Calculated properties

According to DFT-PBEsol, Cs2AgCl (space group R3m) has an elastic tensor component C13 of 7.72 GPa, an elastic tensor component C33 of 18.85 GPa, an elastic tensor component C44 of 6.91 GPa, a ν_VRH of 0.323, a longitudinal sound velocity vl (polycrystalline) of 2.021 km/s and a shear sound speed (polycrystalline) of 1.034 km/s.
At the DFT-PBEsol level, Sr3Sc4O9 (space group R-3) shows an elastic tensor component C13 of 66.73 GPa, an elastic tensor component C33 of 279.4 GPa, an elastic tensor component C44 of 49.50 GPa, a ν_VRH of 0.292, a longitudinal sound velocity vl (polycrystalline) of 7.067 km/s and a shear sound speed (polycrystalline) of 3.831 km/s.
According to vdW-DF3-opt1, YFI2 (space group P6_3/mmc) has an elastic tensor component C13 of 8.98 GPa, an elastic tensor component C33 of 30.17 GPa, an elastic tensor component C44 of 7.44 GPa and a ν_VRH of 0.279.
According to DFT (LDA), CsRb2At3 (space group P-3m1) has an elastic tensor component C13 of 11.36 GPa, an elastic tensor component C33 of 16.04 GPa, an elastic tensor component C44 of 11.40 GPa, a ν_VRH of 0.307, a longitudinal sound velocity vl (polycrystalline) of 2.016 km/s and a shear sound speed (polycrystalline) of 1.064 km/s.
At the DFT (LDA) level, ordered AlAs0.5Sb0.5 (space group P3m1) shows an elastic tensor component C13 of 32.70 GPa, an elastic tensor component C33 of 134.0 GPa, an elastic tensor component C44 of 26.89 GPa, a ν_VRH of 0.277, a theoretical Vickers hardness (Hv, empirical model) of 5.078 GPa and a longitudinal sound velocity vl (polycrystalline) of 5.147 km/s.
According to GFN1-xTB (tight binding), Mo3S5Se (space group P3m1) (remark: doubtful: it relaxed to a cell whose proportions differ from the given one's by over 8%) has an elastic tensor component C13 of 11.53 GPa, an elastic tensor component C33 of 74.44 GPa, an elastic tensor component C44 of 9.33 GPa and a ν_VRH of 0.281.
According to DFT (LDA), SrAgO2 (space group P4/mmm) has an elastic tensor component C13 of 36.78 GPa, an elastic tensor component C33 of 149.9 GPa, an elastic tensor component C44 of 31.90 GPa, a ν_VRH of 0.289, a longitudinal sound velocity vl (polycrystalline) of 5.434 km/s and a shear sound speed (polycrystalline) of 2.962 km/s.
According to optB88-vdW, LuBiO2I2 (space group P4mm) has an elastic tensor component C13 of 14.35 GPa, an elastic tensor component C33 of 30.92 GPa, an elastic tensor component C44 of 11.74 GPa and a ν_VRH of 0.246.
According to DFT-r2SCAN, SrCa2Te3 (space group P-3m1) has an elastic tensor component C13 of 25.65 GPa, an elastic tensor component C33 of 64.07 GPa, an elastic tensor component C44 of 30.95 GPa, a ν_VRH of 0.234, a longitudinal sound velocity vl (polycrystalline) of 4.010 km/s and a shear sound speed (polycrystalline) of 2.364 km/s.
According to DFT-r2SCAN, Fe2Ni3Pd (space group P4/mmm) has an elastic tensor component C13 of 164.6 GPa, an elastic tensor component C33 of 268.1 GPa, an elastic tensor component C44 of 103.3 GPa, a maximum atom-resolved spin moment of 3.021 Bohr magnetons, a ν_VRH of 0.333 and a longitudinal sound velocity vl (polycrystalline) of 5.622 km/s.
According to DFT-PBEsol, MgTi2Sn (space group P4/mmm) has an elastic tensor component C13 of 74.25 GPa, an elastic tensor component C33 of 149.0 GPa, an elastic tensor component C44 of 87.81 GPa, a ν_VRH of 0.253, a longitudinal sound velocity vl (polycrystalline) of 5.673 km/s and a shear sound speed (polycrystalline) of 3.263 km/s.
According to rVV10, sodium zirconium chloride (space group R-3) has an elastic tensor component C13 of 7.43 GPa, an elastic tensor component C33 of 22.07 GPa, an elastic tensor component C44 of 6.62 GPa and a ν_VRH of 0.267.